Simulation summary

* tetragonal SmCoSi [P4/nmm], pressure: 6 GPa: PBEsol density of states within about 0.2 eV of the Fermi level 2.932 states/eV per atom, spin polarisation near the Fermi level 76.76 %, largest spin moment on one atom 5.450 μB